{"compound": "B2 ZrCo", "space_group": "Pm-3m", "method": "PBE0", "net magnetic moment [μB per atom]": 0.49}